Computed values

When monoclinic P2S3SnY6 (C2/m, monoclinic) is calculated with DFT-r2SCAN, the ⟨q_Bader⟩(Y) is 1.78 e, the ⟨q_Bader⟩(Sn) is -1.86 e, the ⟨q_Bader⟩(P) is -2.01 e and the ⟨q_Bader⟩(S) is -1.59 e.
We ran r2SCAN+U on tetragonal AlLa2MnO6 (P4/mmm, tetragonal) and found that its modulus of rigidity (G) is 109 GPa, its Young's modulus of elasticity is 277 GPa, its Poisson's ratio is 0.27, its calculated density is 6.63 g/cm3, its K is 199 GPa and its AU is 0.18.
We ran r2SCAN+U on cubic F6InPu (Fm-3m, cubic) and found that its E above hull is 98 meV/atom and its calculated density is 4.71 g/cm3.
We ran DFT-HSE06 on monoclinic As2P (C2/m, monoclinic) and found that its calculated band gap is 1.48 eV.
We ran r2SCAN+rVV10 on monoclinic BaBr8CdPb2 (P2/m, monoclinic) and found that its calculated spin-orbit-corrected direct band-gap energy is 2.61 eV.
We ran DFT-r2SCAN on trigonal AlO6PaTi (P-31c, trigonal) and found that its unsigned quadrupole coupling constant (QCC) of O is 1.49 MHz and its max. NQR freq. (O) is 0.418 MHz.
We ran DFT-r2SCAN on triclinic H14NaO24P8Sc3 (P-1, triclinic) and found that its E above hull is 0.0 meV/atom, its E_coh is 4.80 eV/atom and its calculated density is 2.32 g/cm3.
We ran DFT-r2SCAN on monoclinic Ba4EuO12Pd3 (C2/m, monoclinic) and found that its orbital-resolved DOS at EF for Ba 5d (eV⁻¹ per Ba atom) is 0.016, its orbital-resolved DOS at EF for Eu 5d (eV⁻¹ per Eu atom) is 0.006, its orbital-resolved DOS at EF for Eu 4f (eV⁻¹ per Eu atom) is 0.71, its orbital-resolved DOS at EF for Pd 4d (eV⁻¹ per Pd atom) is 0.20 and its orbital-resolved DOS at EF for O 2p (eV⁻¹ per O atom) is 0.13.